DFT results

Within r²SCAN, ordered BaZn1.5Cd0.5O3 (C2) is found to have a highest zone-centre vibration of the computed cell of 590.6 cm⁻¹ and an energy of mixing from BaZn2O3 and BaCd2O3 in the Immm structure of 18.25 meV/atom.
Within r²SCAN, Mo4Nb3 (R-3m) is found to have a resistivity from phonons at 300 K (in the basal plane) of 4.761 μΩ cm, a resistivity from phonons at 300 K (along c) of 5.803 μΩ cm, an electron-phonon coupling constant λ of 0.235 and an electrons' mean free path at 300 K of 18.39 nm.
Within GGA-PBEsol, As2GeMg2P2Pb (C2) (remark: doubtful) is found to have a static permittivity of 16.5.
Within r²SCAN, Pt2Ge2TeS (P21) (at 20 GPa) is found to have a calculated smallest direct gap of 1.060 eV.
Within GGA-PBEsol, BrHSTl2 (P2_1/m) is found to have a hole mass (harmonic mean over directions) of 0.439 m_e, a shear modulus (Hill average) of 5.77 GPa, a Young's modulus (Hill average) of 15.67 GPa, a Poisson's ratio (Hill average) of 0.358 and a longitudinal speed of sound in a polycrystal of 1.950 km/s.
ordered Ga0.6Al0.4P0.6Sb0.4 (Imm2) (under biaxial strain of -3% in the (001) plane) was studied in HSE, where its calculated band gap equals 0.61 eV.
BrCdCl3K2 (Cm) was studied in GGA-PBEsol, where its mean electronic relative permittivity equals 3.020 and its long-wavelength refractive index (mean over directions) equals 1.738.
Ga2Se2S (Cm) was studied in r²SCAN+D3(BJ)-ATM, where its volume equals 22.3 Å³/atom.